DFT results

[Sc(OH)4(H2O)2]⁻ dissolved in water, distorted octahedral coordination, spin singlet by ωB97M-V/SMD//B3LYP-D4 with no outer waters → lowest Sc–OH Wiberg bond index 0.52, maximum Sc–OH Wiberg bond index 0.72, Sc–OH2 Wiberg bond index 0.19